According to DFT (r2SCAN), tetragonal BaC4N4Pt [No. 123] has a magnetic moment per atom of 0.0 Bohr magnetons per atom.
At the DFT (r2SCAN) level, orthorhombic LaMg2O5Sc [No. 63] shows a magnetic moment per atom of 0.0 Bohr magnetons per atom.
At the DFT (r2SCAN) level, stannite-type Cu2FeGeSe4 shows a magnetic moment per atom of 0.0 Bohr magnetons per atom.
At the DFT-PBE level, orthorhombic AcBBeIr2 [No. 43] shows a magnetic moment per atom of 0.0 Bohr magnetons per atom.
At the r²SCAN+U level, cubic Fe2O3 [No. 206] shows a magnetic moment per atom of 0.0 Bohr magnetons per atom. When Fe2O3 (γ, Fd-3m) is measured, the saturation moment per atom is 0.49 μB (approximate).
At the DFT (r2SCAN) level, NaAlSi [P4/nmm] shows a magnetic moment per atom of 0.0 Bohr magnetons per atom.
At the r²SCAN+rVV10 level, tetragonal LiTeTl [No. 129] shows a magnetic moment per atom of 0.0 Bohr magnetons per atom.
According to DFT (r2SCAN), cubic BCr5S8 [No. 216] has a magnetic moment per atom of 0.0 Bohr magnetons per atom.
At the DFT (r2SCAN) level, RaMn2OsO6 [P1] shows a magnetic moment per atom of 0.0 Bohr magnetons per atom.
At the DFT (r2SCAN) level, TiWMoB6 [R3m] shows a magnetic moment per atom of 0.0 Bohr magnetons per atom.
At the DFT (r2SCAN) level, tetragonal Mn2NbSi2 [No. 139] (remark: the magnetic order is undecided) shows a magnetic moment per atom of 1.0 Bohr magnetons per atom.
At the r²SCAN+rVV10 level, CsScS2 [I-42d] shows a magnetic moment per atom of 0.0 Bohr magnetons per atom.